Calculations on F segregated at the Σ9 (114)[1-10] symmetric tilt grain boundary in bcc W (energetically preferred site, 0.85 nm² of boundary area per solute atom) with r2SCAN yield a minimum F-W distance from the solute of 2.13 angstrom, a Bader charge of the F solute of -0.82 e and a Voronoi volume of the F solute of 14.2 Å^3.